r2SCAN with HSE06 band edges run on monoclinic Na3BP2 (P21/c), Na self-interstitial, optimal growth conditions for forming the defect (remark: further charges may be stable) finished: E_form (EF at midgap) = 0.39 eV
r2SCAN with HSE06 band edges run on monoclinic Mo2Zn3O9 (P21/m), Cr replacing Zn, 2a site, fractional coordinates 0, 0, 0, growth limit where the defect forms most readily (remark: further charges may be stable) finished: E_form (EF at midgap) = 0.11 eV
r2SCAN with HSE06 band edges run on monoclinic Sc2Se3O10 (P21/c), O vacancy, 4e site (0.27, 0.72, 0.88), in equilibrium with the decomposition products of the host (remark: further charges may be stable; From another starting structure this defect rearranged the whole cell, so a lower form exists, its energies are upper limits, and its levels may be wrong) finished: E_form (EF at midgap) = 0.62 eV
r2SCAN with HSE06 band edges run on triclinic In2O5P (P-1), N replacing O, 2i site at (0.21, 0.18, 0.71), under the growth conditions most favorable for the defect finished: E_form (EF at midgap) = 1.63 eV
r2SCAN with HSE06 band edges run on tetragonal ZnHgS2 (P-4m2), Zn vacancy, optimal growth conditions for forming the defect (remark: further charges may be stable) finished: E_form (EF at midgap) = 1.56 eV
r2SCAN with HSE06 band edges run on orthorhombic dicalcium aluminate (Ca2Al2O5) (Ima2), Mg replacing Al, 4a site, fractional coordinates 0, 0, 0.49, growth limit where the defect forms most readily (remark: further charges may be stable) finished: E_form (EF at midgap) = -0.57 eV
r2SCAN+rVV10 with HSE06 band edges run on orthorhombic C4H7ClN2Na2O4S (Imma), O vacancy, Wyckoff site 8h, x = 0, y = 0.08, z = 0.65, in equilibrium with the competing phases the compound would decompose into finished: E_form (EF at midgap) = 1.24 eV
r2SCAN+rVV10 with HSE06 band edges run on tetragonal NbCu2AgSe4 (P-42m), Mg replacing Cu, optimal growth conditions for forming the defect finished: E_form (EF at midgap) = 1.65 eV
r2SCAN with HSE06 band edges run on antiperovskite BiCa3N, Bi self-interstitial, optimal growth conditions for forming the defect finished: E_form (EF at midgap) = 4.71 eV
r2SCAN with HSE06 band edges run on TlHCO2 (Pnna), N on O's site, in equilibrium with the phases into which the crystal would decompose finished: E_form (EF at midgap) = 2.44 eV
r2SCAN with HSE06 band edges run on Ag2CdZn3Ga2S8 (P1), Li on Cd's site, in the growth that favours it most (remark: further charges may be stable) finished: E_form (EF at midgap) = 0.02 eV
r2SCAN with HSE06 band edges run on Sr2GeO4 (Fddd), Cl on O's site, in the growth that favours it most finished: E_form (EF at midgap) = 1.69 eV
r2SCAN with HSE06 band edges run on monoclinic Cr2GaRbO8 (C2/m), Ni replacing Ga, at the chemical potentials of the host's decomposition phases finished: E_form (EF at midgap) = 0.68 eV
r2SCAN with HSE06 band edges run on orthorhombic RhBa4SbO8 (Cmmm), Er replacing Ba, 4i site at (0, 0.35, 0), under the growth conditions most favorable for the defect (remark: further charges may be stable) finished: E_form (EF at midgap) = 2.47 eV
r2SCAN with HSE06 band edges run on monoclinic sodium silicide (NaSi) (C2/c), Na vacancy, Wyckoff site 8f, x = 0.13, y = 0.09, z = 0.46, optimal growth conditions for forming this defect finished: E_form (EF at midgap) = 0.91 eV
r2SCAN with HSE06 band edges run on alpha-silver gallium oxide, Sr replacing Ag, at the chemical potentials of the host's decomposition phases (remark: further charges may be stable) finished: E_form (EF at midgap) = 2.68 eV